Calculated properties

formula  space group  system  functional  result
ThCoBC  P4/nmm  -  r²SCAN  formation energy from the elements -0.48 eV atom⁻¹
LiNi4Ge2  P42/mnm  -  r2SCAN, from the Fermi surface  mean plasma energy ħω_p 4.20 eV
ordered CdSnSb1.5P0.5  C2  -  HSE06  theoretical E_gap 0.30 eV
Na4BaTi2Si10B2O30  P-1  -  r²SCAN  formation energy from the elements -2.97 eV atom⁻¹
La7Ta8SbO8N16(01-1)  P1  -  r²SCAN  surface energy γ 1.36 J m⁻²
B2 TiRu  Pm-3m  -  r2SCAN, quasi-harmonic to first order  mean linear thermal expansion coefficient at 300 K from r2SCAN 6.3 10⁻⁶/K; r²SCAN mean coefficient of linear thermal expansion (CLTE) between 300 and 1000 K 6.8 10⁻⁶/K; r2SCAN Grüneisen parameter γ at 300 K 1.64; constant-volume thermal pressure coefficient at 300 K from the r2SCAN functional 4.30 MPa/K
Ti2WPd  Fm-3m  -  GGA-PBEsol  shear modulus of elasticity 85 GPa; modulus of elasticity 222 GPa
TiSnO4  P-421m  -  HSE06  formation energy from the elements -2.40 eV atom⁻¹
GdPdAl  P-62m  neutral Al vacancy  r²SCAN  vacancy-induced change in total magnetic moment 0.46 Bohr magnetons
BaLaCuTe3  Pnma  -  r2SCAN+rVV10  density 6.03 g cm⁻³; formation energy with respect to competing phases -2 meV per atom; E_coh per atom 4.54 eV atom⁻¹
Sr2NiGe3(012)  Fmmm  no spin  GGA-PBEsol  E_vac − EF 3.51 eV
TmCuSe2  P3m1  -  r2SCAN+rVV10  cell volume per atom 22.1 Å³/atom